{"formula": "Sn2GeSi5", "sg": "P3m1", "case": "neutral silicon on the germanium site (Si(Ge)) (site 2 of 2), 64-atom cell, from the pure elements", "xc": "PBEsol", "formation energy [eV]": 0.0}
{"formula": "Zr2TiGeO8", "sg": "Cmm2", "case": "neutral germanium on the zirconium site (Ge(Zr)) (site 1 of 2), 24-atom cell, from the pure elements", "xc": "PET-OMat-S (machine-learned potential)", "formation energy [eV]": 5.9}
{"formula": "Sr7Au3", "sg": "P63mc", "case": "neutral strontium monovacancy (V(Sr)) (site 3 of 3), 40-atom cell, Sr-rich", "xc": "r2SCAN", "formation energy [eV]": 1.1}
{"formula": "SrTiO3 (strontium titanium oxide)", "sg": "R-3c", "case": "neutral strontium monovacancy (V(Sr)), 40-atom cell, from the pure elements", "xc": "r2SCAN-L", "remark": "doubtful: it includes the strain energy of another functional's geometry", "formation energy [eV]": 8.8}